Computed values

At the r²SCAN level, BiNaO₆Ti₂ in R3 shows an atomic volume of 11.7 Å3/atom.
At the evGW0@r²SCAN level, Nb₃O₆Zr in R3̄ shows a calculated lowest direct bandgap of 2.327 eV.
At the rev-vdW-DF2 level, S₇Sb₄Si in P3̄m1 shows an atomic volume of 23.2 Å3/atom.
At the PBEsol+DMFT level, CoFe₄Ge₂ in R3̄m shows a largest lasting magnetic moment of any d shell in the paramagnetic regime of 1.999 μ_B and a max. instantaneous d moment of 2.402 μ_B.
At the LDA level, C₆H₄Te₄ in P2₁/c shows a CBM effective mass of 1.10 m₀.
According to r²SCAN, GaKS₄Sn in I4̄ has a directionally averaged hole effective mass (harmonic mean) of 1.260 m₀, a Hill shear modulus of 11.11 GPa, a Hill-averaged Young's modulus of 28.40 GPa, a C11 of 47.22 GPa and a C12 of 12.56 GPa.
At the GGA-PBEsol level, BeCd₆Se₅Te₂ in R3m shows an atomic volume of 28.2 Å3/atom.
According to HSE06+D3, C₁₂H₈N₂O₄ in P1̄ (4 GPa) (remark: doubtful) has a CBM effective mass of 0.84 m₀.
At the r²SCAN+SOC level, Al₃Rh₅ in Cmmm shows a density of states within about 0.2 eV of the Fermi energy of 0.537 states/eV per atom.
According to rigid-ion Morse (force field), BaSr3Ti4O12 in Amm2 has a lowest ω_opt(Γ) (< 0 if imaginary) of 114.9 1/cm.
According to AM05, Rh4CoPtAl6 in P4/mmm has a density of states within about 0.4 eV of the Fermi energy of 0.339 states/eV per atom and a largest single-site spin moment (m_max) of 0.115 μ_B.
At the SevenNet-l3i5 (machine-learned potential) level, Hg₄S₂Se₃Zn in I4̄m2 shows an atomic volume of 27.7 Å3/atom.
At the GLLB-SC level, ordered ZnS₀.₅Se₀.₅ in R3m (1.5 GPa) shows a directionally averaged hole effective mass (harmonic mean) of 0.336 m₀.
According to SOGGA, Ca₂HfNbSe₆ in P4/mmm has a density of states within about 0.2 eV of the Fermi energy of 0.337 states/eV per atom.
According to r²SCAN, PtRhNiAl3 in Pmmm has a calculated bandgap of 0.00 eV.
According to PBEsol+DMFT, NiRu₂Ti in P4/mmm (in the WRu₂Ni lattice) has a largest lasting magnetic moment of any d shell in the paramagnetic regime of 0.142 μ_B, a max. instantaneous d moment of 1.573 μ_B and a quasiparticle mass enhancement of 1.242.
At the GGA-PBEsol level, AgGa₂Pd in P4/mmm shows a density of states within about 0.2 eV of the Fermi energy of 0.295 states/eV per atom.
According to r²SCAN, InGeO3 in P-31m has an a of 5.327 Å, a unit cell dimension c of 5.962 Å, a mass density of 5.336 g/cc and a mean nearest-neighbor separation of 1.866 Å.
According to r²SCAN, ordered Sn₀.₅Ge₂.₅N₄ in F4̄3m has a directionally averaged hole effective mass (harmonic mean) of 0.934 m₀, a Hill shear modulus of 148.4 GPa, a Hill-averaged Young's modulus of 366.8 GPa, a C11 of 349.2 GPa and a C12 of 172.9 GPa.
At the MACE-MPA-0 (machine-learned potential) level, Al₆TiW in C2/m (remark: without LO-TO splitting) shows a highest phonon wavenumber at q = 0 (without LO–TO splitting) of 350 1/cm.
At the GGA-PBEsol level, GeMg₃Sc₂ in Pm (remark: doubtful: it relaxed to a cell whose proportions differ from the given one's by over 8%) shows an atomic volume of 20.5 Å3/atom.
At the optPBE-vdW level, Al₅Cr₂V₂ in Immm ((001)-plane biaxial strain: +2%, cell clamped out of plane) shows a density of states within about 0.2 eV of the Fermi energy of 0.754 states/eV per atom, a spin polarization P close to the Fermi level of -5.03 % and a largest single-site spin moment (m_max) of 1.271 μ_B.
At the r²SCAN level, Ca₂HfIr₄Zr₃ in C222 shows an a of 6.354 Å, a b-axis length of 11.05 Å, a unit cell dimension c of 6.356 Å, a mass density of 9.685 g/cc and a mean nearest-neighbor separation of 2.786 Å.
According to PET-OMat-S (machine-learned potential), CdHg₃Se₂Te₂ in R3m (remark: without LO-TO splitting) has a highest phonon wavenumber at q = 0 (without LO–TO splitting) of 156 1/cm.